Simulation summary

Crystal, Space group, System, Functional, Remark, Result
Te₄Zr, P4/mcc, -, r2SCAN, "without scattering by electrons; metallic, and in good metals electrons carry most of the heat; the lattice part leaves out scattering by electrons, so may be too high", electronic thermal conductivity LσT at 300 K (Wiedemann–Franz) 8.10 W/mK; phononic thermal conductivity κph parallel to the crystallographic a axis at 300 K from the BTE at the r2SCAN level 3.29 W/mK; b-axis κl at T = 300 K obtained by solving the BTE with the r²SCAN functional 3.29 W/mK; lattice thermal conductivity along [001] at 300 K obtained by solving the BTE with r2SCAN force constants 5.32 W/mK; direction-averaged phonon thermal conductivity of the isotopically pure crystal at 300 K from the Boltzmann transport equation with r2SCAN 4.03 W/mK; highest principal lattice thermal conductivity (LTC) at 300 K from an r2SCAN phonon BTE calculation 5.32 W/mK
Al₂B₂O₇Sr, R3̄c, -, r2SCAN, -, compression modulus 104 GPa
Si₂Ti₃, P4/mbm, -, r2SCAN, -, "ωp,mid/ωp,max (principal values) 0.68; solar-weighted absorptance of a planar surface 47 %; visible light transmittance of a film 10 nm thick 26.8 %; localised surface plasmon Q factor (−ε1/ε2) for 555 nm light 0.00; R(555 nm) 47 %; 555 nm reflectivity contrast between light polarizations 1 points"
Cu₂Te₃Ti, C2/m, "ion: Cu, by: vacancy, directions: 1", a learned potential (on structures that it relaxed and DFT didn't), -, ML-potential V_Cu hopping barrier E_mig for the easiest percolating pathway 0.53 eV